Simulation summary

r²SCAN gives the Y-Cu-Al compound Y4CuAl in #15 a modulus of the aluminum nuclear quadrupole coupling e²Qq/h of 9.40 MHz and a maximum aluminum nuclear quadrupole resonance (NQR) frequency of 2.79 MHz.